MgZn4Se4Te in Imm2, -1.2% biaxial strain in the (001) plane | GGA-PBEsol | calculated band gap 1.10 eV